sapphire (Al$_2$O$_3$), O vacancy defect next to a substitutional Hf impurity at the Al site, spin-1/2 center with charge -2 and roughly C1 symmetry by DFT-HSE06 -> sum of Al atomic spin populations 0.30 electrons, sum of Hf atomic spin populations 0.44 electrons, sum of O atomic spin populations 0.26 electrons
monoclinic ZrO$_2$ in P2$_1$/c, substitutional La impurity at the Zr site next to a substitutional Ge impurity at the Zr site, charge 0, spin 1/2, about C1 symmetry, nucleus: La with 7 O at 2.24 to 2.52 Å, part of the defect, 4.46 Å from the atom with the most spin by DFT-HSE06 (remark: a lower, rearranged state exists; the isotropic part lacks core polarization) -> A$_{iso}$(¹³⁹La) 55.6 MHz, anisotropic HF constant b of ¹³⁹La (defined by A∥ = a + 2b) 14.8 MHz
HfZrO4 in Pc, Al on Zr's site next to interstitial H, polar orthorhombic phase, Hf and Zr in alternate (001) planes, charge +1, spin 1/2, about C1 symmetry, nucleus: Al with 5 O at 1.85 to 1.97 Å and 1 H at 2.13 Å, part of the defect, 2.52 Å from the atom with the most spin by DFT-HSE06 (remark: a lower, rearranged state exists; the isotropic part lacks core polarization) -> aluminum-27 A-tensor principal value closest to zero -5.84 MHz, ²⁷Al principal hyperfine constant A$_{ii}$ (middle in magnitude) -7.98 MHz, largest-magnitude principal value of the ²⁷Al hyperfine tensor -8.02 MHz
reaction MoO2(acac)2(g) + 3/4 Al(CH3)3(g) → Mo(s) + 3/4 Al(acac)(CH3)2(g) + 1/2 CH2CCHCCH(g) + 9/2 HCHO(g), acac: acetylacetonate by ωB97M(2) with measured sublimation enthalpies (remark: the same calculation in ωB97M-V missed its lab check) -> reaction enthalpy ΔH at T = 298 K 5.85 eV
pristine Ir(111), band of the scissor of CH2 bonded to C and Ir (2 modes per cell) at the reacting site after the step ZnEt* → Zn* + Et* (earlier: ZnEt2 dissociates at its bond to Et), computational cell 1.0 nm² in area by r2SCAN+rVV10 (remark: such values missed their lab check in r2SCAN+rVV10; noisy force constants; the product may have lower forms) -> ω$_{harm}$ (intensity-weighted mean) 1419 cm-1
hydrogen transfer from HI* to acac* giving Hacac* + I* on Cu(111), Hacac: acetylacetone (enol), acac: acetylacetonate by rev-vdW-DF2 (remark: not checked against measurements) -> reaction energy at infinite separation of the adsorbed species -1.69 eV
gas-phase ligand-exchange reaction WHBr$_4$ + BH$_3$ → WH$_2$Br$_3$ + BH$_2$Br by transition-state theory with Eckart tunneling on PW6B95-D3(BJ)//ωB97X-D3(BJ) (ωB97X-V for some structures) (remark: not checked against measurements; a far lower saddle may exist; overstated, as the saddle lies below the reactants; another path may be far faster; strong spin-orbit coupling is left out) -> log10(k$_∞$/cm³ molecule⁻¹ s⁻¹) at 100 °C -9.5, log10(k$_∞$/cm³ molecule⁻¹ s⁻¹) at 200 °C -10.1, log10(k$_∞$/cm³ molecule⁻¹ s⁻¹) at 300 °C -10.6, log10(k$_∞$/cm³ molecule⁻¹ s⁻¹) at 400 °C -11.0
Mo-for-Si substitution at the (011) twin boundary of MnP-structure NiSi, 1.51 at/nm² of solute by DFT-r2SCAN (remark: the solute's site lies off the boundary plane; the solute changed the boundary's structure) -> smallest distance between an molybdenum atom and any nickel atom 2.41 angstrom, smallest distance between an molybdenum atom and any silicon atom 2.54 angstrom, molybdenum solute charge by Bader partitioning 0.69 e, segregation-induced normal expansion of the grain boundary, relative to the undecorated boundary 0.15 angstrom
solid Hf(C16H34N2O2)2 (C16H34N2O2 has SMILES CN(CCN(C)CC([O-])C(C)(C)C)CC([O-])C(C)(C)C), molecular lattice, sp. gr. P$\bar{1}$, primitive-cell Z = 2, hypothetical packing borrowed from the Zr congener, ordered version of a disordered structure by rev-vdW-DF2 -> density ρ 1.399 g/cm³
Mo_2/GaAs(110) (clean surface), lowest-energy motif found, surface reactions not excluded by r2SCAN+rVV10 (remark: an atom lies within the surface; it reacts with the surface, and a lower structure may well be missing) -> binding energy of the cluster to the surface, relative to the free cluster in the same frozen geometry (positive if bound) 5.22 eV
amorphous In-Zn mixed oxide with a molar In-to-Zn ratio of 5:1, H atom (neighbours Zn at 1.79 Å (which has 4 O), In at 2.03 Å (4 O); nearest O at 2.67 and 2.70 Å) at an O vacancy with one H 2.6 Å away (charge 0; as H on metal; the missing O was bonded to 3 In; the metals nearest to the vacant site are In at 2.0 Å, In at 2.1 Å, In at 2.3 Å, Zn at 3.3 Å and Zn at 3.3 Å) by DFT-r2SCAN (remark: a learned potential made the glass; it may ionize in a larger cell; this form is never the stable one in HSE06) -> s-orbital spin population in the atom's PAW sphere 0.010 electrons
cubic Ni$_3$Al in Pm$\bar{3}$m, Cu3Au-type (L1_2), tensile loading in the [100] direction, zero transverse and shear stresses by DFT-PBEsol -> deformation energy ΔE at 1% strain in tension 0.5 meV/atom, deformation energy ΔE at 2.5% strain in tension 3.3 meV/atom, deformation energy ΔE at 5% strain in tension 12.9 meV/atom, deformation energy ΔE at 7.5% strain in tension 29.3 meV/atom, deformation energy ΔE at 10% strain in tension 52.3 meV/atom
SiH$_3$N(CH$_3$)$_2$ adsorbed on Si-terminated PtSi(011) (axes b < a < c) with 6.3 Cl per nm² adsorbed beforehand, slab area 1.58 × 10⁻¹⁴ cm² per cell by rev-vdW-DF2 -> C–N bond distance in the adsorbate 1.45 angstrom, N–Si bond distance in the adsorbate 1.73 angstrom, largest Si-H bond length inside the adsorbate 1.50 angstrom
single Ag-for-Mo substitution 2.4 Å deep in the Si-terminated (10$\bar{1}$1) slab of hexagonal MoSi$_2$ by rev-vdW-DF2 (remark: metastable, as a structure with a displaced host atom lies lower) -> signed vertical distance of Ag above the clean slab's top atoms -2.38 angstrom, off-site displacement of Ag 0.13 angstrom, Ag–Si nearest-neighbour distance 2.60 angstrom, Ag–Mo nearest-neighbour distance 3.05 angstrom, atoms-in-molecules (AIM) charge of silver -0.30 e, maximum atomic displacement d$_{max}$ in the host 0.42 angstrom
F adatom on Zn(0001) by r2SCAN+rVV10 -> nearest-neighbor Zn distance at the lowest-energy site 2.01 angstrom, perpendicular height over the clean surface's highest atom, in the most favorable site 1.92 angstrom, Bader charge q in the most favorable site -0.77 e, absolute Hirshfeld spin moment of the adatom at its most stable site 0.00 μB
amorphous Ga-Zn mixed oxide with a molar Ga-to-Zn ratio of 2:1, O atom (neighbours Ga at 1.99 Å (which has 5 O), Zn at 1.99 Å (4 O), Ga at 2.02 Å (5 O), Zn at 2.13 Å (4 O)), defect-free, melt-quenched sample 4, broadened by 1 eV, energy scale aligned to the experimental peak of ZnO by r2SCAN with half a core hole (remark: not checked against measurements; a learned potential made the glass) -> O K-edge σ$_{abs}$ at peak 1 of 2 1.57 Mb, σ$_{peak}$ (O K-edge, 2nd of 2 peaks) 0.67 Mb
gas-phase reaction SiH$_2$I$_2$ + H$_2$O$_2$ → SiHI$_2$OOH + H$_2$ by CCSD(T)//ωB97X-D3(BJ) -> enthalpy change of the reaction at 298 K -80.1 kJ mol⁻¹
amorphous In-Ga mixed oxide with a molar In-to-Ga ratio of 2:1, O atom (bonded to 2 In and 1 Ga; 4.00 Å from the defect) at interstitial H (charge -1; as H on metal; nearest metals In at 1.8 Å, In at 2.0 Å, Ga at 2.7 Å, In at 3.5 Å and In at 3.6 Å) by HSE06 on r2SCAN geometries (remark: such values missed their lab check; a learned potential made the glass; usually not the lowest form at this charge; includes a lasting rearrangement of the glass) -> ¹⁷O quadrupole coupling C_Q (eQV_zz/h) 5.89 MHz
amorphous In-Ga mixed oxide with a molar In-to-Ga ratio of 1:1, O atom (neighbours Ga at 1.88 Å (which has 4 O), Ga at 1.91 Å (4 O), In at 2.18 Å (5 O), In at 2.26 Å (5 O)), defect-free, melt-quenched sample 8, broadened by 1 eV, energy scale aligned to the experimental peak of ZnO by r2SCAN with a full core hole (remark: such values missed their lab check; a learned potential made the glass) -> O K-edge absorption onset at a cross section of 0.25 Mb 533.13 eV, spectral centroid E$_c$ of the oxygen K-edge absorption in the range 528 to 548 eV 538.76 eV, E$_{peak}$ (O K-edge XAS, peak 1 of 3) 534.8 eV, E$_{peak}$ (O K-edge XAS, 2nd of 3 peaks) 537.0 eV, position of the 3rd of 3 oxygen K-edge X-ray absorption peaks 540.9 eV
gas-phase reaction Zr(OH)F$_3$ + H$_2$O → Zr(OH)$_2$F$_2$ + HF by PW6B95-D3(BJ)//ωB97X-D3(BJ) (remark: the same calculation in ωB97M-V missed its lab check on transition metals' reaction enthalpies) -> enthalpy change of the reaction at 298 K 45.8 kJ mol⁻¹
hydroxylated rutile-phase SnO$_2$(110) with 4.7 on-top OH and 4.7 bridging OH per square nanometre, C atom (in C2H6GaO; bonded to 2 H, C and Ga) of the adsorbed product of the step O-GaEt2* + H2O → O-GaEt(OH)* + C2H6 (earlier: GaEt3 binds at O-H and loses Et as C2H6), surface concentration Γ = 0.78 nm⁻² by r2SCAN on r2SCAN+rVV10 geometries (remark: the product may have lower forms) -> Bader effective charge of carbon in the ground state -0.34 e, net Bader charge of the core-ionized carbon atom, core-hole charge included -1.18 e, change in adsorbate Bader electron population from the ground state to the core-hole state (overestimates electron transfer) 0.18
germanium (100) surface in the 2×1 reconstruction with one hydrogen atom bonded to each dimer atom, Zr atom (in C9H17N2Zr; bonded to 2 N and 5 C, and to Ge of the surface) of the adsorbed product of the step Ge-H* + ZrCp(NMe2)3 → Ge-Zr(C5H5)(NMe2)2* + HNMe2, surface concentration Γ = 0.78 nm⁻² by HSE06 ΔSCF on r2SCAN+rVV10 geometries (remark: not checked against measurements; the product may have lower forms; less sure for a transition metal in a compound) -> Zr 3d5/2 core-level binding-energy shift relative to Zr bonded to 3 N and 5 C in gaseous ZrCp(NMe2)3 -0.37 eV
bare Co(0001), O atom (bonded to 3 Co of the surface) of reacted SOCl2 (split into S (on Co), O (on Co) and 2 × Cl (on Co)), coverage 1.19 per nm² by r2SCAN ΔSCF on r2SCAN+rVV10 geometries (remark: other products may be lower) -> O 1s core-level binding energy (CLBE, Fermi-level reference, aligned to one measured peak) 529.20 eV
ZrO$_2$ in the polar orthorhombic Pca2₁ phase with Al on 12.5% of the cation sublattice, layered by filling adjacent cation planes ⊥ b in turn, and charge-compensating vacancies on 3.12% of O sites, stress-free conditions, Zr$_{28}$Al$_4$O$_{62}$ computational cell, 32 formula units reversing polarization by the lowest-barrier unconstrained path located by r2SCAN+rVV10 (remark: not checked against measurements; the polar phase is strongly distorted) -> polarization switching barrier 86.7 meV per formula unit